transition-state theory on r²SCAN+rVV10 gives (cyclopentadienyl)tris(dimethylamido)hafnium adsorbed on a full inhibitor layer of (dimethylamino)trimethylsilane (bound by SiMe3(NMe2) + H* → SiC3H9* + C2H7N; 2.8 per nm²) on amorphous SiO2 with 4.1 OH/nm² (at a gas pressure of 10 Pa, in a 1.45 nm² simulation cell) (remark: not checked against measurements; one patch of a glass that a learned potential made; the slab has a lower form; with estimated vibrations) a log10(θ) at adsorption-desorption equilibrium for the intact molecule, 250 °C, reactions ignored of -10.0.